1. CdZn4Se5 in I-4m2, Cd vacancy: r2SCAN with HSE06 band edges number of unpaired electrons in the +2 charge state 0.00, number of unpaired electrons in the -1 charge state 1, number of unpaired electrons in the -2 charge state 0.00